Within r²SCAN, a neutral Sr interstitial in Sr3Ru4Sn4 (I-42m) (33-atom cell) is found to have a largest host-atom relaxation distance of 1.394 Å.